1. amorphous InGaZnO_x (In/Ga/Zn molar ratio 1/3/6), O atom (bonded to 1 Ga and 3 Zn; 3.33 Å from the defect) at interstitial H (charge +1; as a hydroxyl; nearest metals Zn at 2.2 Å, Zn at 2.4 Å, Ga at 2.4 Å, In at 2.7 Å and Zn at 2.8 Å): HSE06 on r2SCAN geometries (remark: such values missed their lab check; a learned potential made the glass) ¹⁷O quadrupole coupling C_Q (eQV_zz/h) -2.55 MHz
2. gaseous AsI2, name: arsenic diiodide: G0W0@ωB97X-D3(BJ)//ωB97X-D3(BJ) (remark: not checked against measurements) EB of occupied level 1 (numbered from the HOMO, degenerate levels grouped) 8.3 eV, EB of occupied level 2 (numbered from the HOMO, degenerate levels grouped) 9.6 eV, EB of occupied level 3 (numbered from the HOMO, degenerate levels grouped) 9.9 eV, EB of occupied level 4 (numbered from the HOMO, degenerate levels grouped) 10.2 eV, EB of occupied level 5 (numbered from the HOMO, degenerate levels grouped) 10.7 eV, EB of occupied level 6 (numbered from the HOMO, degenerate levels grouped) 11.6 eV
3. RuOF4* → RuOF3* + F* on Ru(0001) already carrying 11.8 × 10¹⁴ H adatoms/cm², supercell area of 1.02 nm²: harmonic transition-state theory on rev-vdW-DF2 (remark: this method missed its lab check on clean surfaces' barriers; may be too fast, as any rise to the separated fragments isn't counted) base-10 logarithm of the forward reaction rate constant in s⁻¹ at 200 °C 12.2, base-10 logarithm of the forward reaction rate constant in s⁻¹ at 300 °C 12.3, base-10 logarithm of the forward reaction rate constant in s⁻¹ at 400 °C 12.5, base-10 logarithm of the reaction probability per incident gas molecule at 300 °C, if not blocked by the layer 0.0
4. polar orthorhombic HfO2 (space group 29) with cation-site Eu at 6.25% and compensating O vacancies on 1.56% of the O sublattice, zero stress, single Hf30Eu2O63 SQS cell, homogeneous polarization switching with polar and spacer layers interchanged: r2SCAN+rVV10 (remark: not checked against measurements; another path to the same state is lower) polarisation switching barrier 91.9 meV per formula unit